Within r2SCAN, Hf2Zr3Ge4 (space group P21/c) is found to have an energy of formation of -0.82 eV/atom.

Within r2SCAN, NaBeSb (space group P63/mmc) is found to have a lattice thermal conductivity in its best direction at 300 K by the Boltzmann equation in r2SCAN of 9.35 W/(m K) and a rise in the lattice thermal conductivity in r2SCAN at 300 K with one isotope of each element of 0.8 %.